Simulation summary

[RPBE] Ti-decorated Σ9 (114)[1-10] symmetric tilt grain boundary in fcc Ir, 0.8 solute atoms per nm² (remark: the same calculation in r2SCAN missed its lab check; a lower structure may exist): most negative segregation energy among the sites, from the most stable site in bulk Ir (negative = attractive) = -0.42 eV